Computed values

F-decorated O vacancy near the interface of amorphous HfO₂ on amorphous SiO₂, at a depth of 5.5 Å in amorphous HfO₂ from interface 1 | r2SCAN (remark: one site in one model; a lower structure may be missing; not checked against measurements) | binding energy (positive if bound) relative to interstitial F 4.7 Å into the amorphous HfO2 (Fermi level at the VBM of amorphous HfO2): 2.22 eV | binding energy (positive if bound) relative to interstitial F 4.7 Å into the amorphous HfO2 (Fermi level at mid-gap of amorphous HfO2): 2.22 eV